First-principles data

the Boltzmann equation for a metal (r2SCAN, scaled by Ziman's formula, with PBEsol's spin-orbit correction) run on Y₃As₂Te [P3̄m1] finished: electron-phonon resistivity at 77 K in the Ziman approximation = 2.97 μΩ cm
r²SCAN run on YNi₄In₆ [P6̄m2], spin-orbit: if heavy finished: logarithmic moment ω_log of the Eliashberg spectral function at the r2SCAN level, after any spin-orbit correction = 10.8 meV, clean-limit London penetration depth (r2SCAN, with any spin-orbit correction) = 53 nm, clean-limit coherence length (r2SCAN, with any SOC correction) = 2525 nm, λ × mean-squared phonon energy = 74.4 meV²